Computed values

Compound	Space group	Case	Method	Remark	Result
rocksalt germanium carbide	#225	-	r²SCAN+rVV10	doubtful: it includes the strain energy of another functional's geometry	energy relative to the Cm phase 509.7 meV per atom
BiSbSe3	-	2D form, +2% equibiaxial in-plane strain	PBEsol	-	EA 5.30 eV
Sc4InN5	#166	-	r²SCAN	-	lowest ω_opt(Γ) (< 0 if imaginary) 101.8 1/cm
NaAlTe2	I4/mcm	+4.5% uniaxial strain along [100]	PBE+D4	-	mean atomic volume 28.1 A^3/atom
cubic perovskite cesium tin fluoride	-	-	PBE	doubtful: it includes the strain energy of another functional's geometry	heat of formation -2.43 eV per atom
ZnMg2O3	#71	+1% biaxial strain parallel to (010)	rigid-ion Morse (force field)	-	mean atomic volume 9.5 A^3/atom
InB2N3	#193	-	r²SCAN+rVV10	doubtful: it includes the strain energy of another functional's geometry	heat of formation -0.66 eV per atom
SnCO4	#150	-	HSE06@PBE	-	calculated direct gap E_g,dir 2.663 eV